{"compound": "orthorhombic Pd4Zr3Ge4", "space_group": "Immm", "method": "r2SCAN meta-GGA", "resistivity times mean free path along worst axis [×10⁻¹⁶ Ω m²]": 108}
{"compound": "tetragonal Zn4AgPt5", "space_group": "P4/mmm", "method": "r2SCAN meta-GGA", "resistivity times mean free path along worst axis [×10⁻¹⁶ Ω m²]": 12.2}